First-principles data

compound	symmetry	case	method	result	measured
PtRh3Y3LaSbTe3	Amm2	temperature: 300	r2SCAN+rVV10	lattice thermal conductivity along c at 300 K by the Boltzmann equation in r2SCAN 1.68 W/(m K)	-
spinel Rh2MgO4	-	temperature: 300	r2SCAN meta-GGA	lattice thermal conductivity along c at 300 K by the Boltzmann equation in r2SCAN 55.74 W/(m K); ratio of the lattice thermal conductivity to the linear expansion at 300 K in r2SCAN 12.28 MW/m	-
delafossite LaCuO2	R-3m	temperature: 300	r2SCAN meta-GGA	lattice thermal conductivity along c at 300 K by the Boltzmann equation in r2SCAN 20.23 W/(m K)	-
SnPt2S6	P-31m	temperature: 300	r2SCAN+rVV10	lattice thermal conductivity along c at 300 K by the Boltzmann equation in r2SCAN 1.76 W/(m K)	-
MgAl2O4 spinel	Fd-3m	temperature: 300	r2SCAN meta-GGA	lattice thermal conductivity along c at 300 K by the Boltzmann equation in r2SCAN 35.80 W/(m K)	thermal conductivity 14.6 W/(m K) (spinel, 298 K)
Al2CdGeN4	Pmn2_1	temperature: 300	r2SCAN+rVV10	lattice thermal conductivity along c at 300 K by the Boltzmann equation in r2SCAN 57.85 W/(m K)	-
LuLa3BaSi3O13	P6_3	temperature: 300	r2SCAN meta-GGA	lattice thermal conductivity along c at 300 K by the Boltzmann equation in r2SCAN 2.45 W/(m K)	-
ordered Pt4IrTe1.5Se8.5	Pm	temperature: 300	r2SCAN meta-GGA	lattice thermal conductivity along c at 300 K by the Boltzmann equation in r2SCAN 3.18 W/(m K)	-